At the DFT (r2SCAN) level, Ir diffusing by the vacancy mechanism in Hf (space group P6_3/mmc) (on Hf's site, paired with a vacancy of Hf) shows an Ir magnetic moment at the saddle point of 0 μB, a defect relaxation volume in the saddle-point configuration of -13.6 Å³ and a minimum Ir-Hf distance at the transition state of 2.54 Å.